DFT (r2SCAN) predicts that a (0001)-oriented Ag13Ta12N11 surface in #164 has a surface formation energy of 0.89 J/m^2.
DFT (r2SCAN) predicts that YHf2Zr10C8O8 in #166 has an enthalpy of formation of -2.09 eV atom⁻¹.
RPA, on RPBE's structures gives a (0 1 0)-oriented La2Rh2Au surface in #65 a RPA adsorption energy of CO of -1.20 eV.
DFT (r2SCAN) predicts that Fe3Se4 in C2/m has a crystallographic density D_x of 5.70 g/cc, a formation energy with respect to competing phases of 87 meV atom⁻¹, an atomization energy per atom of 3.77 eV atom⁻¹ and an electronic DOS g(E_F) of 0.42 per eV per atom. In experiments on Fe3Se4 (C2/m), the density is 6.52 g/cm³ (monoclinic, pseudo NiAs type, powder, 293 K, X-ray density from cell, neutron diffraction).
the study of a defect (r2SCAN+rVV10, against HSE06's band edges) predicts that a vacant Te site in Sr4GeTe2 in #122 has a defect formation energy for a midgap Fermi level, minimized over the allowed atomic chemical potentials of 0.33 eV.
derived from HSE06, and from the study of doping limits (r2SCAN, against HSE06's band edges) predicts that NaGeS2 in #10 has a separation of the n-type and p-type Fermi-level pinning energies of 1.50 eV.
r2SCAN+rVV10 gives V3Te2 in #139 a maximum atomic magnetic moment μ_max of 1.40 Bohr magnetons, a saturation magnetization of 0.10 T, an absolute spin polarisation at the Fermi level of 5 % and an energy advantage of parallel spin alignment over the best alternative arrangement of -21 meV per magnetic atom.
r2SCAN+rVV10 predicts that Cs2BaTe2 in #164 has a shear modulus of elasticity of 8 GPa and a modulus of elasticity in tension of 20 GPa.
DFT (r2SCAN) predicts that a (2 0 1)-oriented Sr2CaAlO4F surface in #127 has a surface formation energy of 1.10 J/m^2.
DFT (r2SCAN) predicts that RhIrP in #216 (slab: large) (remark: −1.32 eV and −1.17 eV on other faces) has an E_ads(S) from r2SCAN of -2.37 eV.
DFT (r2SCAN) gives the (100) surface of TlNbB2O6 in Pna21 a VBM depth below vacuum of 6.97 eV.
r2SCAN+rVV10 predicts that RaPb2TeSe2 in P-3m1 has a cell volume per atom of 34.0 A^3/atom.
DFT (r2SCAN) gives Mg14CdZnO16 in #123 an enthalpy of formation of -2.75 eV atom⁻¹.
G0W0 with spin-orbit coupling gives Ta3Sb5O16 in P1 a computed band-gap energy of 4.38 eV.
r2SCAN+rVV10 gives a (0 1 0)-oriented Sc4TaN5 surface in #71 a surface formation energy of 1.70 J/m^2.
r2SCAN with the RPA's correction predicts that a neutral vacant Pt site in L12 Pt3Al has a RPA-corrected platinum vacancy formation energy of 1.85 eV.